First-principles data

| Compound | Space group | Functional | Result |
|---|---|---|---|
| MnNi2Sb | P63/mmc | SevenNet-0 (machine-learned potential) | elastic stiffness constant C44 4.24 GPa; Poisson's ratio from the Hill-averaged bulk and shear moduli 0.480 |
| InSbSe2Te | R3m | optB88-vdW | calculated band gap E_g 0.26 eV |